Simulation summary

Fe3RhGe4 in R3, (10-11) surface / DFT (r2SCAN) / surface energy per unit area 1.18 J/m²